Simulation summary

a free-standing (001) film of 12 cation layers cut from polar orthorhombic (Pca21) ZrO2, polar axis c, 1×2 cell, with 1 × (O²⁻ added on the positive face and O²⁻ taken off on the negative face) per 53 Å² cell
functional: PBEsol on r2SCAN+rVV10 geometries
remark: not checked against measurements; rough, as the bare film leaves this phase
reaction energy per pair of charges placed on the surfaces, relative to the clean slab (negative if favourable): 1.644 eV